[r2SCAN meta-GGA] monoclinic LiCu3Al4O8 (C2), Zn on the Al site (site 1 of 3), 1 of 8 replaced: net μ_spin per cell = 1 Bohr magnetons, maximum site-projected spin moment = 0.334 Bohr magnetons
[DFT (PBEsol)] FeSb2 (Pnnm) (remark: doubtful): DOS within ~0.2 eV of EF = 0.494 states/eV per atom
[optB86b-vdW] trigonal ZrTa2C3 (P-3m1), vanadium on the Zr site, 1 of 4 replaced (remark: doubtful: it includes the strain energy of another functional's geometry): substitution energy = 1.77 eV
[DFT (PBE)] Ta2VN3 (P-6), Nb substituting for Ta (6-fold site), under -2.25% of biaxial strain in the (0001) plane, 16.7% Nb (remark: doubtful): DOS within ~0.4 eV of EF = 0.187 states/eV per atom
[DFT (PBEsol)] triclinic Ge2PbSiN4O2 (P1): conduction-band effective mass = 0.43 m₀
[optB88-vdW] hexagonal MoSSe (P6_3mc), neutral Mo vacancy, cell size N_atoms = 24 (remark: doubtful: the moment doesn't fit the electron count, so bands are partly filled on this k-mesh): calculated E_LUMO − E_HOMO = 0.000 eV
[r2SCAN+D3(BJ)] trigonal W2S3Se (P3m1), Br on the Se site (site 1 of 2), 1 of 6 replaced: calculated maximum gap around the Fermi energy = 0.288 eV, calculated E_LUMO − E_HOMO = 0.000 eV
[DFT (PBE)] triclinic Al2GaPAs2 (P1): alloy formation enthalpy from the P3m1 parent compounds Ga3PAs2 and Al3PAs2 = 2.056 meV/atom
[DFT (PBE)] Ni (Fm-3m), (001) surface, 21.1 Å film: surface energy = 2.27 J/m^2 [experiment: Ni (Fm-3m): mean surface energy = 1.9 J/m² (at high temperature, weighted wire creep)]
[r2SCAN meta-GGA] Pb2SSe (P4mm), (110) surface, 12.3 Å film: surface energy = 0.19 J/m^2
[HSE06@PBE] tetragonal CsRbCl2(110) surface (P4/mmm), slab thickness = 6.7 Å: calculated Eg (direct) = 5.773 eV
[rev-vdW-DF2] orthorhombic chromium(III) oxychloride (Pmmn), two-dimensional crystal, thickness 1 layer: cleavage energy Ecl = 0.22 J/m^2